| compound | space group | functional | result |
|---|---|---|---|
| Ti6IrSb | Pm-3 | r2SCAN meta-GGA | mean atoms-in-molecules (AIM) charge on Ti 0.79 e; mean atoms-in-molecules (AIM) charge on Ir -3.02 e; mean atoms-in-molecules (AIM) charge on Sb -1.71 e |
| Ca$_3$Co(SeO$_3$)$_4$ | I4$_1$/a | r2SCAN+U | mean atoms-in-molecules (AIM) charge on Ca 1.67 e; mean atoms-in-molecules (AIM) charge on Co 1.38 e; mean atoms-in-molecules (AIM) charge on Se 2.03 e; mean atoms-in-molecules (AIM) charge on O -1.21 e |
| Hf6PtSb2 | P-62m | r2SCAN meta-GGA | mean atoms-in-molecules (AIM) charge on Hf 1.07 e; mean atoms-in-molecules (AIM) charge on Pt -2.69 e; mean atoms-in-molecules (AIM) charge on Sb -1.86 e |
| Zn(NH$_3$)$_2$Cl | C2/c | r2SCAN+rVV10 | mean atoms-in-molecules (AIM) charge on Zn 0.60 e; mean atoms-in-molecules (AIM) charge on N -1.22 e; mean atoms-in-molecules (AIM) charge on H 0.44 e; mean atoms-in-molecules (AIM) charge on Cl -0.78 e |
| RaMg2As2 | P-3m1 | r2SCAN+rVV10 | mean atoms-in-molecules (AIM) charge on Ra 1.36 e; mean atoms-in-molecules (AIM) charge on Mg 1.58 e; mean atoms-in-molecules (AIM) charge on As -2.26 e |
| titanium niobium oxide (TiNb$_2$O$_7$) | Cm | r2SCAN meta-GGA | mean atoms-in-molecules (AIM) charge on Ti 2.34 e; mean atoms-in-molecules (AIM) charge on Nb 2.91 e; mean atoms-in-molecules (AIM) charge on O -1.16 e |
| rubidium silver neptunium telluride (Rb$_2$Ag$_2$NpTe$_4$) | C2/m | r2SCAN+rVV10 | mean atoms-in-molecules (AIM) charge on Rb 0.78 e; mean atoms-in-molecules (AIM) charge on Ag 0.09 e; mean atoms-in-molecules (AIM) charge on Np 1.71 e; mean atoms-in-molecules (AIM) charge on Te -0.86 e |
| NaNdP$_4$O$_{12}$ | P2$_1$/c | r2SCAN meta-GGA | mean atoms-in-molecules (AIM) charge on Na 0.91 e; mean atoms-in-molecules (AIM) charge on Nd 2.41 e; mean atoms-in-molecules (AIM) charge on P 3.88 e; mean atoms-in-molecules (AIM) charge on O -1.57 e |
| barium iridium zinc germanide (BaIrZn$_2$Ge) | P4/mmm | r2SCAN meta-GGA | mean atoms-in-molecules (AIM) charge on Ba 1.16 e; mean atoms-in-molecules (AIM) charge on Ir -1.23 e; mean atoms-in-molecules (AIM) charge on Zn 0.12 e; mean atoms-in-molecules (AIM) charge on Ge -0.17 e |
| cesium rubidium thallium chloride (CsRb$_2$Tl$_3$Cl$_6$) | C2/m | r2SCAN+rVV10 | mean atoms-in-molecules (AIM) charge on Cs 0.85 e; mean atoms-in-molecules (AIM) charge on Rb 0.85 e; mean atoms-in-molecules (AIM) charge on Tl 0.73 e; mean atoms-in-molecules (AIM) charge on Cl -0.79 e |
| Ba-Mn-Al compound BaMnAl$_4$ | Pmma | r2SCAN meta-GGA | mean atoms-in-molecules (AIM) charge on Ba 1.12 e; mean atoms-in-molecules (AIM) charge on Mn -2.37 e; mean atoms-in-molecules (AIM) charge on Al 0.31 e |
| Ca-Au-Ga compound Ca$_4$AuGa | C2/c | r2SCAN meta-GGA | mean atoms-in-molecules (AIM) charge on Ca 1.24 e; mean atoms-in-molecules (AIM) charge on Au -2.17 e; mean atoms-in-molecules (AIM) charge on Ga -2.78 e |
| strontium silver rhodium oxide (Sr$_2$AgRhO$_5$) | Cmcm | r2SCAN meta-GGA | mean atoms-in-molecules (AIM) charge on Ag 0.76 e; mean atoms-in-molecules (AIM) charge on Sr 1.59 e; mean atoms-in-molecules (AIM) charge on Rh 1.57 e; mean atoms-in-molecules (AIM) charge on O -1.10 e |
| RbNaAgF6 | C2 | r2SCAN meta-GGA | mean atoms-in-molecules (AIM) charge on Rb 0.94 e; mean atoms-in-molecules (AIM) charge on Na 0.91 e; mean atoms-in-molecules (AIM) charge on Ag 1.79 e; mean atoms-in-molecules (AIM) charge on F -0.61 e |
| Mn-Cu-Zn-Ga compound MnCuZnGa | F$\bar{4}$3m | r2SCAN meta-GGA | mean atoms-in-molecules (AIM) charge on Mn 0.46 e; mean atoms-in-molecules (AIM) charge on Cu -0.21 e; mean atoms-in-molecules (AIM) charge on Zn -0.04 e; mean atoms-in-molecules (AIM) charge on Ga -0.21 e |
| C$_{11}$H$_7$ClO$_3$ | P$\bar{1}$ | r2SCAN+rVV10 | mean atoms-in-molecules (AIM) charge on C 0.29 e; mean atoms-in-molecules (AIM) charge on H 0.09 e; mean atoms-in-molecules (AIM) charge on O -1.18 e; mean atoms-in-molecules (AIM) charge on Cl -0.25 e |